DFT results

r²SCAN+rVV10 run on interface between Ni(001) and BeAl2O4(100) finished: interlayer distance at the interface = 1.66 Å
r²SCAN+rVV10 run on interface between Ni(001) and baddeleyite-type HfO2(001) finished: interlayer distance at the interface = 1.50 Å
r²SCAN+rVV10 run on Mo(110) on Y2Si2O7(110) (thortveitite structure) finished: interlayer distance at the interface = 1.99 Å